We ran DFT (r2SCAN) on Sc4N3S [R-3m] and found that its resistivity at 300 K of a square wire 8 nm wide in r2SCAN is 30.8 μΩ cm and its product of density and phonon-limited resistivity at 300 K is 79.3 μΩ cm g/cm³. We ran DFT (r2SCAN) on Sn₂La [Cmmm] and found that its resistivity at 300 K of a square wire 8 nm wide in r2SCAN is 45.3 μΩ cm. We ran DFT (r2SCAN) on La₂PSe [R3̄m] and found that its resistivity at 300 K of a square wire 8 nm wide in r2SCAN is 44.5 μΩ cm. We ran DFT (r2SCAN) on Pt4Be3 [I4/mmm] and found that its resistivity at 300 K of a square wire 8 nm wide in r2SCAN is 17.2 μΩ cm. When GaCaN [P4/nmm] is calculated with DFT (r2SCAN), the resistivity at 300 K of a square wire 8 nm wide in r2SCAN is 21.4 μΩ cm. When GaCu₂Ca₂ [Immm] is calculated with DFT (r2SCAN), the resistivity at 300 K of a square wire 8 nm wide in r2SCAN is 17.0 μΩ cm. When Cd₃PdCa₄ [Im3̄m] is calculated with DFT (r2SCAN), the resistivity at 300 K of a square wire 8 nm wide in r2SCAN is 22.8 μΩ cm. When ScSbTe [P4/nmm] is calculated with DFT (r2SCAN), the resistivity at 300 K of a square wire 8 nm wide in r2SCAN is 48.9 μΩ cm. We ran DFT (r2SCAN) on IrThSi₂ [Cmcm] and found that its resistivity at 300 K of a square wire 8 nm wide in r2SCAN is 30.8 μΩ cm. We ran DFT (r2SCAN) on Au₄Mg₂BaSi₂ [P4/mmm] and found that its resistivity at 300 K of a square wire 8 nm wide in r2SCAN is 30.9 μΩ cm. When CrB-type vanadium monoboride is calculated with DFT (r2SCAN), the resistivity at 300 K of a square wire 8 nm wide in r2SCAN is 22.4 μΩ cm. When SnCd₂K₂P [P4mm] is calculated with DFT (r2SCAN), the resistivity at 300 K of a square wire 8 nm wide in r2SCAN is 27.5 μΩ cm. When Be₂ScH [P6̄m2] is calculated with DFT (r2SCAN), the resistivity at 300 K of a square wire 8 nm wide in r2SCAN is 13.7 μΩ cm. We ran DFT (r2SCAN) on ReThB₄ [Cmmm] and found that its resistivity at 300 K of a square wire 8 nm wide in r2SCAN is 32.6 μΩ cm. When D022-Ga₃Ti is calculated with DFT (r2SCAN), the resistivity at 300 K of a square wire 8 nm wide in r2SCAN is 28.3 μΩ cm. When L12 scandium trialuminide is calculated with DFT (r2SCAN), the resistivity at 300 K of a square wire 8 nm wide in r2SCAN is 26.3 μΩ cm.